First-principles data

compound	space group	theory	theoretical direct gap E_g^dir [eV]
Ca3Sn2O7	Cmc2_1, no. 36	HSE	4.56